First-principles data

- CH5B9Br5Cs (space group P4/nmm), (001) face, H-terminated, with C, 4 H, 4 B and 4 B beneath: r2SCAN+rVV10 H surface-atom displacement along the outward normal, referenced to the slab center 0.02 Å
- La2ZnRhO6 (space group P21/c), (001) face, terminated by 2 O, with ZnRh beneath: r2SCAN electron work function 5.16 eV
- InHfF5 (space group Immm): HSE06 calculated monolayer band gap 5.26 eV
- Na3BP2 (space group P21/c), H_i center, growth conditions giving the lowest defect formation energy: r2SCAN with HSE06 band edges charge-state +1 formation energy (E_F at the VB maximum) 0.45 eV, charge-state 0 formation energy (E_F at the VB maximum) 1.58 eV, charge-state -1 formation energy (E_F at the VB maximum) 2.40 eV
- δ-Pd2Al3, (10-10) face, terminated by half a plane of Al, with PdAl beneath: r2SCAN E_surf 1.57 J m-2
- Sr2Al6O11 (space group Pnnm), F_O center, lattice site 8h, frac. coords 0.18 0.55 0.16, in the growth limit where the defect forms most readily: r2SCAN with HSE06 band edges (remark: further charges may be stable) charge-state +1 formation energy (E_F at the VB maximum) -3.18 eV, charge-state -1 formation energy (E_F at the VB maximum) 8.29 eV
- MgZnO2 (space group Pmc21), Cl_O center, Wyck. 2a, frac. coords. 0 0.16 0.62: r2SCAN with HSE06 band edges (+1/0) CTL above the VBM 3.77 eV, (+1/0) CTL below the CBM 0.08 eV
- TmPd2Si2 (space group I4/mmm), (103) face, Pd-terminated, with Si beneath: r2SCAN electron work function 4.22 eV